A Ga atom (bonded to 4 O; 3.49 Å from the defect) at interstitial H (charge -1; as H on metal; nearest metals Ga at 1.5 Å, In at 3.0 Å, Ga at 3.2 Å, Ga at 3.4 Å and Ga at 3.5 Å) in low-density amorphous structure of InGaZnO4 at 4.75 grams per cubic centimetre was studied in DFT-r2SCAN (remark: such values missed their lab check; a learned potential made the glass; usually not the lowest form at this charge), where its ⁷¹Ga quadrupolar coupling constant C_Q equals 8.2 MHz and its EFG asymmetry parameter η equals 0.42.

Within optB88-vdW//r²SCAN+rVV10, the reaction OH* + PhSH → SPh* + H2O (PhSH = benzenethiol) on amorphous SiO2 with 4.1 OH per nm² (1.45 nm² cell) (remark: r2SCAN+rVV10 missed its lab check on barriers; one patch of a glass that a learned potential made; the slab has a lower form) is found to have an activation energy from the adsorbed state of 1.93 eV and an E_TS relative to the separated reactants of 0.76 eV.

Within DFT-HSE06, Sn on Hf's site in monoclinic HfO2 (P21/c) (net spin 0 μB at charge 0 and 1 μB at charge -1) (remark: one charge is never the lowest (negative U); such energies were too low in their lab check) is found to have a vertical defect-to-conduction-band transition energy, initial charge -1 of 2.29 eV.

the reaction CH2C(CH)OH* → CH2C(CH)O* + H* on Ru(10-11) was studied in harmonic transition-state theory on r²SCAN+rVV10//rev-vdW-DF2 (remark: the same calculation in rev-vdW-DF2 missed its lab check on barriers), where its base-10 logarithm of the forward reaction rate constant in s⁻¹ at 200 °C equals 4.4, its base-10 logarithm of the forward reaction rate constant in s⁻¹ at 300 °C equals 5.9, its base-10 logarithm of the forward reaction rate constant in s⁻¹ at 400 °C equals 7.0 and its log10 of the reverse rate coefficient in s⁻¹ per surface site at 300 °C, for unit coverages of the reacting species equals 1.4.

Within rev-vdW-DF2, the loss of one I atom from adsorbed SiH2I2 to the Mo(321) surface, leaving SiH2I* and I* (remark: this method missed its lab check; it probably has a faster way to split; no saddle, as the path falls straight to the products; a reactant or product has no intact minimum; further bonds break past the saddle) is found to have a maximum energy along the proposed reaction path, relative to the gas-phase reactant of -4.18 eV.

Within PBEsol ΔSCF on r²SCAN+rVV10 geometries, a C atom (in C2H5S; bonded to 3 H and C) of reacted EtSH (split into C2H5S (on Si) and H (on Si)) on pristine p(2×2)-reconstructed Si(100) with buckled dimers (θ = 0.85 nm⁻²) (remark: not checked against measurements; other products may be lower) is found to have a C 1s CLS (reference: C bonded to 3 H and C in gas-phase C2H5SH) of -0.89 eV.

Within PBEsol on HSE06 geometries, interstitial Fe in β-Si3N4 (P63/m) (charge +2, spin 2, about Ci symmetry, nucleus: Si with 4 N at 1.70 to 1.77 Å, 2.83 Å from the atom with the most spin, mean of 2 alike, the higher in isotropic coupling's size of 2 such) (remark: the isotropic part lacks core polarization) is found to have a ²⁹Si isotropic hyperfine coupling constant of -0.06 MHz and an A_dip(²⁹Si) (A∥ = A_iso + 2A_dip) of -0.59 MHz.

Within r²SCAN ΔSCF on r²SCAN+rVV10 geometries, an N atom (bonded to N and 2 C, and to Cu of the surface) of intact adsorbed Me2NNH2 on adsorbate-free Cu (111) facet (θ = 1.14 nm⁻²) (remark: not checked against measurements; the hole is probably overscreened in this small cell) is found to have a core-level N 1s binding-energy shift (relative to N bonded to N and 2 C in gaseous Me2NNH2, after adding the adsorbate-free surface's work function) of 0.40 eV and a final-state (screening) part of the N 1s shift (relative to N bonded to N and 2 C in gaseous Me2NNH2, after adding the adsorbate-free surface's work function) of -2.70 eV.